Crystal	Space group	Method	G-modulus [GPa]	E-modulus [GPa]
Na2BeSe2	P-4m2	r²SCAN	30	73